formula, space group, theory, result
Zn5Ga16O2N18, Cm, r2SCAN, bulk modulus 104 GPa
Rb4Hf4Ge3O16, P1, r²SCANh, ΔE_f -2.74 eV per atom
Cu₄BaTe₂, Cmmm, PBEsol, mean atomic volume 20.4 Å³/atom
GeSi₂N₄, P2₁/m, HSE06, computed bandgap energy 5.25 eV